fergusonite LuNbO4 in C2/c by DFT (PBEsol) → max. Γ phonon freq. (computed cell) 799.7 cm^-1